Computed values

formula	space group	functional	log moment slope with log volume	hydrostatic bulk modulus [GPa]
MnRhIr4	C2/m	DFT-r2SCAN	1.06	299